Simulation summary

1. Cu3PuSe3 in R-3: r²SCAN electron effective mass m* 17.00 mₑ
2. PaHfMoO6 in P-31c: r²SCAN+U average Pa Bader charge 2.93 e, average Hf Bader charge 2.67 e, average Mo Bader charge 2.05 e, average O Bader charge -1.28 e
3. Na2NiCoF6 in P21/c: r²SCAN+U mean Na Bader volume 8.0 Å3, mean Ni Bader volume 8.7 Å3, mean Co Bader volume 9.1 Å3, mean F Bader volume 13.5 Å3
4. Y3Au4Al2 in Amm2: r²SCAN DOS(E_F) 0.68 per eV per atom
5. NaGaCl2F2 in Cmcm: r²SCAN shifted to the HSE06 gap refractive index n_a at 589 nm 1.64, RI at 589 nm (along b) 1.58, refractive index n_c at 589 nm 1.51
6. Mn4O7F in Pc: HSE06 largest magnitude of the magnetisation integrated over one Mn-centred atomic sphere 3.24 Bohr magnetons
7. RaAuO2 in C2/m: r²SCAN shifted to the HSE06 gap refractive index at 8° from [001] at a wavelength of 589 nm 2.10, RI at 589 nm (along b) 2.38, index of refraction at 589 nm approximately perpendicular to the bc-plane 2.54
8. Rb2Hf6O13 in C2/m: r²SCAN number of electrons in occupied 4p states per Rb atom 6.0, centroid of the occupied Rb 4p PDOS (E_VBM = 0) -8.54 eV, number of electrons in occupied 5d states per Hf atom 1.7, centroid of the occupied Hf 5d PDOS (E_VBM = 0) -2.75 eV, number of electrons in occupied 2p states per O atom 5.0, centroid of the occupied O 2p PDOS (E_VBM = 0) -1.85 eV
9. TaNb5Ru4 in C2/m: r²SCAN plasma energy 4.00 eV, √⟨v_F²⟩ 3.70 ×10⁵ m/s, resistivity–mean free path product (ρλ) 13.1 ×10⁻¹⁶ Ω m², plasma frequency along the direction where it is lowest 3.58 eV, maximum plasma energy ħω_p 4.50 eV, resistivity × MFP along the best axis 10.4 ×10⁻¹⁶ Ω m²
10. Sc4BiPSe2 in P2/m: r²SCAN 450 nm reflectance 34 %, 550 nm reflectance 34 %, 633 nm reflectance 35 %, 650 nm reflectance 35 %
11. Y3RhPt2InSn2 in Amm2: r²SCAN mean imaginary part of the interband dielectric function from 800 to 2500 nm 16
12. BaPuV2O8 in C2/m: r²SCAN+U number of electrons in occupied 3d states per V atom 2.9, centroid of the occupied V 3d PDOS (E_VBM = 0) -3.47 eV, number of electrons in occupied 2p states per O atom 4.8, centroid of the occupied O 2p PDOS (E_VBM = 0) -2.48 eV
13. Bi5Ru2O12 in C2/m: r²SCAN shear elastic modulus 44.3 GPa, Young's modulus 118 GPa, ν 0.33, D_calc 8.73 g/cm^3, B 113 GPa, A_U 1.1
14. LaPd2GeSi in I4mm: r²SCAN number of electrons in occupied 4s states per Ge atom 1.3, band center ε_4s − E_F of occupied Ge states -8.94 eV, number of electrons in occupied 4p states per Ge atom 2.9, band center ε_4p − E_F of occupied Ge states -3.06 eV, number of electrons in occupied 3p states per Si atom 2.8, band center ε_3p − E_F of occupied Si states -3.28 eV
15. Fe4CoB2P in I4/mcm: r²SCAN volume 9.5 Å³/atom
16. Ca2NiZn in Amm2: r²SCAN average Ca Bader charge 1.29 e, average Ni Bader charge -1.47 e, average Zn Bader charge -1.11 e